Simulation summary

When ZrHf2ScN [Cmcm] is calculated with LDA (VWN) (remark: doubtful: it includes the strain energy of another functional's geometry), the energy of mixing from ScZr3N and ScHf3N in the Cmcm structure is -12.58 meV/atom.